{"compound": "AlMo₃Si₂ON₈H₃(110) surface", "space_group": "Cm, monoclinic", "method": "r²SCAN+D4", "remark": "may be polar", "specific surface energy [J/m^2]": 3.3}
{"compound": "Au4Ti3O8", "space_group": "R-3m", "system": "(11-20) surface", "method": "r2SCAN", "remark": "may be polar", "specific surface energy [J/m^2]": 0.8}
{"compound": "YAgO₂(011̄2) surface", "space_group": "R3̄m, rhombohedral", "method": "r2SCAN", "specific surface energy [J/m^2]": 0.8}
{"compound": "V₃WNi₂N(110) surface", "space_group": "Fd3̄m, cubic", "system": "spin polarisation off", "method": "r2SCAN", "specific surface energy [J/m^2]": 3.0}
{"compound": "Y4Pt9Al24", "space_group": "P-1", "system": "(1-10) surface", "method": "r2SCAN", "specific surface energy [J/m^2]": 1.7}
{"compound": "HfZr₂O₆(103) surface", "space_group": "P4₂/nmc, tetragonal", "method": "r2SCAN", "specific surface energy [J/m^2]": 1.3}
{"compound": "Sr₂Ru₃O₈(100) surface", "space_group": "C2/m, monoclinic", "method": "r2SCAN", "specific surface energy [J/m^2]": 0.9}
{"compound": "Li₂Ba₂AsP(111) surface", "space_group": "Pmmn, orthorhombic", "method": "r2SCAN", "specific surface energy [J/m^2]": 0.6}
{"compound": "ordered Hf₀.₅Zr₀.₅Ni₃(202̄1) surface", "space_group": "P6₃/mmc, hexagonal", "system": "spin polarisation off", "method": "r2SCAN", "specific surface energy [J/m^2]": 2.5}
{"compound": "Sc₄SiN₃(202̄1) surface", "space_group": "P6₃/mmc, hexagonal", "method": "r²SCAN+rVV10", "specific surface energy [J/m^2]": 2.1}
{"compound": "In₂Ga₃Sb₃As₂(110) surface", "space_group": "Imm2, orthorhombic", "method": "r²SCAN+rVV10", "specific surface energy [J/m^2]": 0.8}
{"compound": "Nb₆O(100) surface", "space_group": "Pmma, orthorhombic", "method": "r2SCAN", "specific surface energy [J/m^2]": 2.0}
{"compound": "MoPt2-type VPt₂(101) surface", "method": "r2SCAN", "specific surface energy [J/m^2]": 2.1}
{"compound": "W₃TeSe₅(011) surface", "space_group": "Cm, monoclinic", "method": "r²SCAN+rVV10", "specific surface energy [J/m^2]": 0.9}
{"compound": "Ag3TaTe2Se2", "space_group": "F-43m", "system": "(210) surface", "method": "r²SCAN+rVV10", "remark": "perhaps lowered by a distortion", "specific surface energy [J/m^2]": 0.5}
{"compound": "CaAgAsO₄(112) surface", "space_group": "Cmcm, orthorhombic", "method": "r2SCAN", "specific surface energy [J/m^2]": 0.6}